| Formula | Space group | Case | Functional | Result |
|---|---|---|---|---|
| α-SnS | Pnma | (100) surface | r²SCAN+rVV10 | E_surf 0.3 J m⁻² |
| Nb4N5 | I4/m | - | r²SCAN, Reuss's bound at 300 K | bulk modulus in the Reuss approximation at T = 300 K from the r2SCAN meta-GGA 276.0 GPa |